r2SCAN+D3(BJ) gives a two-dimensional crystal of InGa2TeSe2 in No. 8 (1-layer) (remark: doubtful) an electron affinity of 3.8 eV.

PBEsol predicts that the M-type GdTaO4(110) surface in No. 15 (9.6-Å-thick slab) has an electron affinity of 2.3 eV.